{"compound": "monoclinic C2S (Ca2SiO4)", "space_group": "C2/c, monoclinic", "method": "r2SCAN", "ΔHf [eV atom⁻¹]": -3.3, "experimental value": "Ca2SiO4 (phase not stated): formation enthalpy -2307.5 kJ/mol, or -3.4165 eV/atom (single crystal, 298 K)"}